formula, symmetry, functional, result
Cu2Ta4O11, "C2/c, #15", r2SCAN meta-GGA, electron mass (at 4° from [10−1]) 0.95 m_e; electron mass (at 15° from [101]) 2.5 m_e; electron mass (along b) 2.6 m_e
Zr6AgBi, "Fmmm, #69", r2SCAN meta-GGA, plasma frequency 3.08 eV; rms Fermi velocity 2.91 ×10⁵ m/s; resistivity times mean free path 16.0 ×10⁻¹⁶ Ω m²; lowest plasma frequency 2.16 eV; highest plasma frequency 3.99 eV; resistivity times mean free path along best axis 9.88 ×10⁻¹⁶ Ω m²